Calculated properties

Formula, Symmetry, Method, Calculated band gap [eV]
Ba2AcBiO6, #14, DFT-HSE06, 3.40
Zr4I5Br3, Pm, HSEsol, 0.65